We ran r2SCAN on Cs₈NaYZr₃As₈ (P222) and found that its magnetic moment is 0.00 μB per atom.

When CaAl₃ (Pm3̄m) is calculated with r2SCAN, the magnetic moment is 0.00 μB per atom.